r2SCAN+rVV10 predicts that the band of the umbrella of SiH3 bonded to Ge (one mode per cell) at the reacting site after the step SiH4(g) → SiH3* + H* (at the two atoms of one dimer (bare Ge and bare Ge)) on otherwise H-terminated Si(001)-2×1 (2.4 nm² surface cell) (remark: the product may have lower forms) has an ω$_{harm}$ of 853 cm^-1 and a harmonic frequency ω of the deuterated analog (D for H) of 633 cm^-1. rev-vdW-DF2 predicts that the band of the O-H stretch of weakly hydrogen-bonded OH bonded to Si (one mode per cell) at the reacting site before the step O-H* + InMe3 → O-InMe2* + CH4 on hydroxylated α-cristobalite SiO$_{2}$(101) (single silanols, 4.9 OH/nm²) (1.6 nm² surface cell) (remark: such values missed their lab check in r2SCAN+rVV10) has an ω$_{harm}$ of 3540 cm^-1.